DFT results

We ran rev-vdW-DF2//r2SCAN+rVV10 on the reaction HfCl4 → HfCl3* + Cl* (opening one of the surface's Si-O bonds) on α-cristobalite SiO2(101) slab with 4.9 Si-H terminations per nm² of surface (1.63 nm² cell) (remark: r2SCAN+rVV10 missed its lab check on barriers) and found that its activation barrier (from the adsorbed state) is 1.51 eV and its transition-state energy (relative to the separated reactants) is 1.17 eV.